Calculations on Fe5W in P-62m with EAM (force field) yield a lowest zone-centre optic mode frequency (negative when imaginary) of 73.18 1/cm.